Simulation summary

The etch step (*Ge)2GeF2 + Br(g) → (*Ge)GeBrF2 + *Ge• (Br• breaking the Ge-Ge back bond; once the site has reacted with 1 F2) on Ge(111), with one F on each top Ge atom (1.25 nm² cell) was studied in r²SCAN+rVV10 (remark: an adsorbed atom starts beneath the surface; its electronic state is in doubt), where its new germanium–bromine bond length in the product equals 2.25 Å.